First-principles data

| Formula | System | Theory | Remark | Result |
|---|---|---|---|---|
| a-In-Ga-O (cation ratio In:Ga = 3:1) | Ga atom (bonded to 4 O; to 5 O without the defect; 2.40 Å from the defect) at an O vacancy (charge +2; the missing O was bonded to 3 In and 1 Ga; nearest metals In at 1.9 Å, In at 2.2 Å, Ga at 2.4 Å, In at 2.6 Å and In at 3.3 Å) | HSE06 on r2SCAN geometries | such values missed their lab check; a learned potential made the glass | NQCC C_Q for Ga-71 18.7 MHz |
| bare W(110) | ordered monolayer of the sulfonic acid C18H38O3S (R-SO3H → RSO3* + ½ H2, R = octadecyl), 4.72 molecules per nm², 1 per cell | optB88-vdW on rev-vdW-DF2 geometries | this kind of calculation missed its lab check; such changes were mostly too negative; noisy by about 0.05 eV; its size may be too small, as electrons may leak into the layer | Φ_coated − Φ_uncoated -3.42 eV |
| H_O in a-InWO (In:W = 14:1) | EF = CBM, chemical-potential references ½O2, ½H2 | DD-PBE0 | a learned potential made the glass; not checked against measurements; single trapped electrons weren't searched, and may be lower in hybrids; some of its traps are shallow in r2SCAN, and may ionise in a larger cell; at some sites another trap is over 1 eV lower | formation energy standard deviation among defect sites, charge -1 0.65 eV |
| m-ZrO2 | Y replacing Zr, charge 0, spin 1/2, about C1 symmetry, nucleus: O with 3 Zr at 2.06 to 2.18 Å, 2.68 Å from the atom with the most spin | HSE06 | a lower, rearranged state exists; the sign means little, as η is near 1 | e²qQ/h for ¹⁷O 0.91 MHz; electric field gradient asymmetry parameter 0.97 |
| reaction Co(tmeda)Cl2* → CoCl2* + tmeda* on Co/Si-terminated CoSi(100) precovered with 6.4 Cl per nm² | 1.56 nm² cell, tmeda: tetramethylethylenediamine | RPBE//rev-vdW-DF2 | the barrier may be far too high, as the path may not begin at the reactant's lowest pose; only an estimate, as no saddle converged; the reactant is unbound in this method, so this means little | activation energy from the adsorbed reactant 0.87 eV |
| clean Ge(100)-p(2×2) surface with asymmetric dimers | surface Ge atom (bonded to 3 Ge, and to Cl of the adsorbate; 0.6 Å below the adsorbate-free surface's top heavy atom; one of 2 alike) beside the adsorbed product of the step TiCl4 → TiCl3* + Cl*, θ = 0.78 nm⁻² | r2SCAN+rVV10 | the product may have lower forms | minimum Ge–Ge bond length 2.46 angstrom; upper end of the Ge–Ge bond-length range 2.53 angstrom; d(Ge–Cl_ads) 2.19 angstrom |
| single-atom Al adsorbate on free-standing puckered GeSe monolayer | - | HSE06 | the same atoms are lower as another defect; such sites, shapes and spins missed their lab check | q_Bader(Al), charge state 0 1.40 e; net spin magnetic moment (q = -1) 0.0 μB; minimum Al–Ge distance for defect charge -1 2.60 angstrom; q_Bader(Al), charge state -1 0.84 e |
| F_i defect in amorphous Ga-Zn oxide, cation ratio Ga:Zn = 2:1 | site where it relaxes to a fluoride ion in the -1 charge state, F coordinated to Ga (2.05 Å) and Zn (2.05 Å), Fermi level at the CBM, relative to ½F2 | r2SCAN | a learned potential made the glass; not checked against measurements; one site in one model; includes a lasting rearrangement of the glass | formation energy in charge state -1 -4.06 eV |